Ga2BeTe2 in I41/amd, no. 141 / r²SCAN+rVV10 / mean atomic volume: 26.0 A^3/atom
Nb5B2N2 in Cmmm / r2SCAN / mass density: 7.84 g/cm³ / E_compound − E_competing phases: 108 meV per atom / cohesive energy (E_coh): 6.93 eV atom⁻¹ / DOS at EF: 0.40 per eV per atom
InGdO2 in P-3m1, no. 164 / r2SCAN / mass density: 7.52 g/cm³ / E_compound − E_competing phases: 87 meV per atom / cohesive energy (E_coh): 5.65 eV atom⁻¹ / DOS at EF: 0.11 per eV per atom
SbBr3Cl6 in P-1, no. 2 / optB86b-vdW / mean atomic volume: 31.0 A^3/atom